Computed values

| Compound | Space group | System | Theory | Result |
|---|---|---|---|---|
| La<sub>2</sub>GaSn | Amm2, no. 38 | - | r2SCAN | 4p-projected electron count per Ga site in the occupied bands 2.2; occupied Ga 4p band center relative to the Fermi level -1.62 eV; 5s-projected electron count per Sn site in the occupied bands 1.3; occupied Sn 5s band center relative to the Fermi level -7.29 eV; 5p-projected electron count per Sn site in the occupied bands 2.8; occupied Sn 5p band center relative to the Fermi level -1.99 eV |
| Zn<sub>2</sub>Ga<sub>5</sub> | C2/c, no. 15 | - | r2SCAN | imaginary part of the dielectric constant due to interband transitions at 3 eV 11; imaginary part of the dielectric constant due to interband transitions at 5 eV 1.9 |
| TiBi<sub>4</sub> | P4/mcc, no. 124 | - | r2SCAN+rVV10 | resistivity × MFP, worst axis 25.4 ×10⁻¹⁶ Ω m² |
| Sr<sub>2</sub>Pt<sub>4</sub>Si<sub>2</sub>As | I-4m2, no. 119 | - | r2SCAN | 5d-projected electron count per Pt site in the occupied bands 9.1; occupied Pt 5d band center relative to the Fermi level -3.52 eV; 3p-projected electron count per Si site in the occupied bands 3.0; occupied Si 3p band center relative to the Fermi level -3.77 eV; 4s-projected electron count per As site in the occupied bands 1.7; occupied As 4s band center relative to the Fermi level -11.54 eV |
| Yb<sub>7</sub>Au<sub>3</sub> | P6<sub>3</sub>mc, no. 186 | - | r2SCAN | 5d-projected electron count per Yb site in the occupied bands 1.6; occupied Yb 5d band center relative to the Fermi level -2.28 eV; 4f-projected electron count per Yb site in the occupied bands 13.8; occupied Yb 4f band center relative to the Fermi level -0.37 eV; 5d-projected electron count per Au site in the occupied bands 9.5; occupied Au 5d band center relative to the Fermi level -5.26 eV |
| CaHfF<sub>6</sub> | Fm-3m, no. 225 | - | r2SCAN | energy above hull (E<sub>hull</sub>) 26 meV/atom; atomisation energy per atom 5.85 eV atom⁻¹; theoretical density 3.59 g/cm^3; formation energy with SOC -4.136 eV atom⁻¹ |
| C11H11NO2 | P21 | - | r2SCAN+rVV10 | hole effective mass along [010] 1.1 m_0; hole effective mass along the a axis 4.4 m_0 |
| NbFe<sub>5</sub>Al<sub>4</sub> | P4/mmm, no. 123 | - | r2SCAN | magnetization M 0.00 μB per atom |
| V<sub>5</sub>Si<sub>4</sub> | P4<sub>1</sub>2<sub>1</sub>2, no. 92 | - | r2SCAN | calculated band gap E<sub>g</sub> 0.00 eV |
| CsScGe<sub>2</sub>Br<sub>8</sub> | P-3, no. 147 | - | r2SCAN+rVV10 shifted to the HSE06 gap | n<sub>∞</sub> 2.06; ion-clamped dielectric constant 4.25; n at 589 nm 2.16; zero-frequency electronic birefringence Δn(0) 0.065; Δn(589 nm) 0.100; ν<sub>d</sub> 14 |
| Li<sub>2</sub>B<sub>10</sub>H<sub>10</sub> | P6<sub>4</sub>22, no. 181 | - | r2SCAN | electron effective mass m* 3.20 m_0 |
| C<sub>12</sub>H<sub>14</sub>N<sub>4</sub>O<sub>4</sub>Zn | C2/c, no. 15 | - | r2SCAN+rVV10 | hole effective mass along c 4.8 m_0 |
| Pd<sub>7</sub>Bi<sub>3</sub> | C2/m, no. 12 | - | r2SCAN | electronic density of states at the Fermi level N(E<sub>F</sub>) 0.48 per eV per atom |
| Nb<sub>4</sub>AuGaC<sub>2</sub> | P-6m2, no. 187 | - | r2SCAN | electric field gradient V<sub>zz</sub> at Ga -14.8 ×10²¹ V/m²; η of the EFG at Ga 0.00; magnitude of e²qQ/h at the Ga site 61.1 MHz; max. NQR freq. (Ga) 30.5 MHz; electric field gradient V<sub>zz</sub> at C 0.01 ×10²¹ V/m² |
| CaMn<sub>2</sub>O<sub>4</sub> | P-1, no. 2 | - | r2SCAN+U | electric field gradient V<sub>zz</sub> at Ca 3.47 ×10²¹ V/m²; η of the EFG at Ca 0.79; magnitude of e²qQ/h at the Ca site 3.43 MHz; max. NQR freq. (Ca) 0.685 MHz; electric field gradient V<sub>zz</sub> at Mn -2.14 ×10²¹ V/m²; η of the EFG at Mn 0.60 |
| CaSnSb | Cmcm, no. 63 | recoil-free γ-ray resonance absorption by tin-119 | r2SCAN+rVV10 | Sn Mössbauer isomer shift with respect to CaSnO<sub>3</sub> or SnO<sub>2</sub> 2.44 mm/s; quadrupole splitting (QS) at the Sn site 0.61 mm/s; electric field gradient V<sub>zz</sub> at Sn -6.86 ×10²¹ V/m²; η of the EFG at Sn 0.68 |